Computed values

Ba4MnSb4 (No. 137)
functional: r²SCAN+rVV10
states at the Fermi level: 0.49 per eV per atom

Y3Ru3Zn8 (Immm)
functional: r²SCAN
states at the Fermi level: 0.47 per eV per atom

HfV2Fe9 (No. 166)
functional: r²SCAN
states at the Fermi level: 0.48 per eV per atom

Ir2CuZn8 (Immm)
functional: r²SCAN
states at the Fermi level: 0.33 per eV per atom

ordered Zr1.5Ti0.5Zn (No. 65)
functional: r²SCAN
states at the Fermi level: 0.81 per eV per atom

Rb3Y2PaS6 (C2/m)
functional: r²SCAN+rVV10
states at the Fermi level: 0.50 per eV per atom

Y3Te2S2 (No. 12)
functional: r²SCAN+rVV10
states at the Fermi level: 0.26 per eV per atom

TaNb2Ge6 (No. 21)
functional: r²SCAN
states at the Fermi level: 0.45 per eV per atom